First-principles data

A Co dopant on a Li site in rhombohedral NbSc2LiO6 (space group R3) (site fraction 1/4) was studied in HSE06, where its lattice parameter a equals 5.273 Å, its unit-cell edge length c equals 14.39 Å, its average nearest-neighbor distance at the 3-coordinate dopant site equals 2.202 Å and its per-atom volume change ΔV/V_0 equals -0.103 %.